Computed values

When the (Li_Mg + B_Mg) complex in magnesium oxide MgO (charge 0, Cs symmetry) is calculated with HSE06 at r2SCAN's lattice, the mean distance from B to 3 O neighbours (for the defect's B) is 1.402 Å and the mean distance from Li to 2 O neighbours (for the defect's Li) is 1.990 Å.